{"compound": "KBrF₆", "space_group": "#166", "method": "r²SCAN", "B/G": 2.21, "longitudinal elastic wave velocity (v_l) [km s⁻¹]": 3.23, "shear-wave speed c_s [km s⁻¹]": 1.72, "Debye-averaged speed of sound [km s⁻¹]": 1.92, "Debye temperature T_D [K]": 231, "minimum lattice thermal conductivity [W/mK]": 0.61}